Simulation summary

## intermetallic Ru$_{3}$CuAl$_{2}$ (P3m1)
mBEEF results
density of states within about 0.2 eV of the Fermi level: 0.839 states/eV per atom

## Hf$_{4}$InC$_{2}$Sb (P$\bar{6}$m2), at 2.5 GPa
r²SCAN results
remark: doubtful: the average over energy may be far from the value at the Fermi level itself, and can even change the other way
density of states within about 0.2 eV of the Fermi level: 0.319 states/eV per atom